DFT results

r2SCAN predicts that Zr3Nb8C7 in #164 has a bulk elastic modulus of 228 GPa.
r2SCAN+D4 gives Hf3TiPoTe in #99 a bulk elastic modulus of 47 GPa.
r2SCAN+rVV10 gives Na7TlCl8 in #123 a bulk elastic modulus of 27 GPa.
r2SCAN+rVV10 predicts that Zn2Sb3I in #15 has a bulk elastic modulus of 38 GPa.